Q: What does WC give for strontium gallium nitride (SrGaN) in P4/nmm (remark: doubtful: it includes the strain energy of another functional's geometry)?
A: The E_form is -0.7 eV/atom.

Task: estimate the DFT (LDA) result for TiCuAl intermetallic in P6_3/mmc.
Answer: E_form -0.3 eV/atom

Q: What does HSE06+D3(BJ) give for InAl2Se3 in C2/m?
A: The E_form is -0.7 eV/atom.

Task: estimate the r2SCAN+D3(BJ) result for Rb2PN5 in Fmmm.
Answer: E_form -0.1 eV/atom

Q: What does DFT-PBEsol give for BaAu2SiS3Se in P1?
A: The E_form is -0.8 eV/atom.

Task: estimate the DFT-PBEsol result for ordered HgS0.5Se0.5 in I-42d (remark: doubtful: two programs disagree under PBEsol).
Answer: E_form -0.2 eV/atom

Task: estimate the DFT-r2SCAN result for strontium metaniobate in C2/m.
Answer: E_form -3.1 eV/atom

Task: estimate the DFT-r2SCAN result for Ta2NbCN2 in Cm.
Answer: E_form -1.0 eV/atom

Task: estimate the r2SCAN+SOC result for LaCu2Zn3 intermetallic in P6/mmm.
Answer: E_form -0.3 eV/atom

Task: estimate the DFT-PBEsol result for Ta2AgAl5 in P4/mmm.
Answer: E_form -0.1 eV/atom

Q: What does DFT (LDA) give for AlGa4P4Sb in R3m?
A: The E_form is -0.4 eV/atom.

Task: estimate the PET-OMat-S (machine-learned potential) result for ordered Mg0.2Cd0.4Hg0.4Se in I-4m2.
Answer: E_form -0.6 eV/atom

Task: estimate the DFT-r2SCAN result for ordered In0.5Al0.5Te in Cm.
Answer: E_form -0.4 eV/atom

Q: What does r2SCAN+SOC give for Ta4N3 in I4/mmm?
A: The E_form is -1.1 eV/atom.

Task: estimate the PET-OMat-S (machine-learned potential) result for Li2Mg2SbAs in P4mm.
Answer: E_form -0.5 eV/atom

Task: estimate the DFT-PBEsol result for Zr5NbC2N4 in P-6m2.
Answer: E_form -1.4 eV/atom

Task: estimate the PBEsol+D3(BJ) result for Al4SnSb2Te in I-42m.
Answer: E_form 0.0 eV/atom

Task: estimate the vdW-DF-C09 result for lead hafnium oxide in R3c (remark: doubtful: it includes the strain energy of another functional's geometry).
Answer: E_form -2.9 eV/atom

Task: estimate the vdW-DF-cx result for strontium iridium germanide (Sr2Ir3Ge) in R-3m (remark: doubtful: it includes the strain energy of another functional's geometry).
Answer: E_form -0.4 eV/atom

Q: What does DFT-PBEsol give for ordered Cd0.25Hg0.25Zn0.5Te in R3m?
A: The E_form is -0.3 eV/atom.

Task: estimate the DFT (LDA) result for ordered Sr0.75Ca0.25AuAs in C2/m (remark: doubtful: it includes the strain energy of another functional's geometry).
Answer: E_form -0.9 eV/atom

Q: What does r2SCAN-L give for AgPdAl2 intermetallic in Fm-3m?
A: The E_form is -0.4 eV/atom.

Q: What does DFT (LDA) give for titanium indium nitride (Ti6In2N) in P-3m1 (remark: doubtful: it includes the strain energy of another functional's geometry)?
A: The E_form is -0.7 eV/atom.

Q: What does DFT-HSE06 give for lanthanum bismuth scandium oxide (LaBiSc2O6) in R3?
A: The E_form is -3.0 eV/atom.

Task: estimate the vdW-DF-cx result for hafnium rhodium carbide (Hf2Rh6C) in Fm-3m (remark: doubtful: it includes the strain energy of another functional's geometry).
Answer: E_form -0.8 eV/atom

Task: estimate the DFT-PBEsol result for beryllium mercury sulfide (BeHgS2) in Pmn2_1.
Answer: E_form -0.6 eV/atom

Q: What does DFT-PBEsol give for Mo2RhAl9 intermetallic in P312?
A: The E_form is -0.3 eV/atom.

Task: estimate the optB86b-vdW result for ZrMoGe2Sb2 in P4mm.
Answer: E_form -0.3 eV/atom

Q: What does DFT-r2SCAN give for Mn8BC3 in P422?
A: The E_form is 0.3 eV/atom.

Q: What does rVV10 give for SnGe2As3 in Cm?
A: The E_form is 0.0 eV/atom.

Task: estimate the DFT-r2SCAN result for ordered GeS0.5SeTe0.5 in P3m1 (remark: doubtful: it includes the strain energy of another functional's geometry).
Answer: E_form -0.1 eV/atom

Q: What does TM give for zinc copper silicide (ZnCu6Si) in P-6m2 (remark: doubtful: it includes the strain energy of another functional's geometry)?
A: The E_form is -0.1 eV/atom.